Calculated properties

| formula | system | theory | remark | isotropic part of the zinc-67 hyperfine coupling [MHz] | axial hyperfine parameter b(⁶⁷Zn) (where A∥ = a + 2b) [MHz] |
|---|---|---|---|---|---|
| zinc(II) oxide | O interstitial (O_i), charge +1, spin 1/2, about C1 symmetry, nucleus: Zn with 4 O at 1.97 to 1.98 Å, 2.92 Å from the atom with the most spin | PBEsol on HSE06 geometries | the isotropic part lacks core polarization | -1.22 | 0.30 |